DFT results

* ThGe2O6 in R32: DFT-r2SCAN average volume per atom 11 Å³ per atom
* CdAgCsTe₂ in P2₁/c, monoclinic: r2SCAN+rVV10 average volume per atom 33 Å³ per atom
* RuLi₂Si₃ in P6₃/mmc, hexagonal: DFT-r2SCAN average volume per atom 14 Å³ per atom
* Sc₂SrTe₄ in P2/m, monoclinic: r2SCAN+rVV10 average volume per atom 33 Å³ per atom